Calculated properties

According to rMS-RPBEl, a neutral tellurium-on-selenium antisite (TeSe) (site 6 of 6) in trigonal ordered HfSe1.5Te0.5 (P3m1) (vs. pure elements, 36 atoms/cell) (remark: doubtful: it includes the strain energy of another functional's geometry) has a formation energy of 0.9 eV.
At the GGA-PBEsol level, the neutral platinum vacancy (VPt) (next to 4 Ge, 4 Pt and 2 Si) in monoclinic PdPt7Ge3Si5 (Pm) (vs. pure elements, 32 atoms/cell) shows a formation energy of 1.1 eV.
At the HSE06 level, a neutral nitrogen-on-gallium antisite (NGa) (site 1 of 3) in monoclinic Ga3SiCN3 (Pm) (vs. pure elements, 32 atoms/cell) shows a formation energy of 7.1 eV.
At the r²SCAN level, the neutral nickel vacancy (VNi) in rhombohedral NiSr4O6 (R-3c) (vs. pure elements, 44 atoms/cell) (remark: doubtful) shows a formation energy of 7.0 eV.
According to HSE06, the neutral arsenic vacancy (VAs) (site 1 of 3) in monoclinic ordered In0.6Al0.4As (C2/m) (vs. pure elements, 30 atoms/cell) (remark: doubtful: it includes the strain energy of another functional's geometry) has a formation energy of -0.2 eV.
At the r²SCAN level, the neutral indium vacancy (VIn) (site 1 of 2) in rhombohedral In2YRbCl6 (R3) (vs. pure elements, 30 atoms/cell) (remark: doubtful: it includes the strain energy of another functional's geometry) shows a formation energy of 1.4 eV.
According to MACE-MPA-0 (machine-learned potential), the neutral platinum vacancy (VPt) (site 2 of 2) in trigonal Pt2SnTiS8 (P3m1) (vs. pure elements, 36 atoms/cell) (remark: doubtful: it includes the strain energy of another functional's geometry) has a formation energy of 3.7 eV.
According to r²SCAN+rVV10, a neutral W-on-Ta antisite in Ta3W4Mo (R3) (32-atom cell, from the pure elements) has a formation energy of 0.2 eV.
According to r²SCAN, the neutral cesium vacancy (VCs) (site 4 of 4) in triclinic FeCs4O3 (P-1) (vs. pure elements, 32 atoms/cell) has a formation energy of 0.8 eV.
At the r²SCAN+SOC level, a neutral hydrogen interstitial defect (H_i) in rhombohedral Ru2La3 (R-3c) (30-atom supercell, La-rich conditions) (remark: doubtful: it includes the strain energy of another functional's geometry) shows a formation energy of -0.6 eV.
According to HSE06, the neutral hydrogen vacancy (VH) in rhombohedral TbC3O6H3 (R3m) (vs. pure elements, 26 atoms/cell) (remark: doubtful: it includes the strain energy of another functional's geometry) has a formation energy of 2.1 eV.
According to optB88-vdW, the neutral gold vacancy (VAu) (5-fold site) in tetragonal Ga4Au3PdY2 (P-4m2) (vs. pure elements, 30 atoms/cell) (remark: doubtful: it includes the strain energy of another functional's geometry) has a formation energy of 0.8 eV.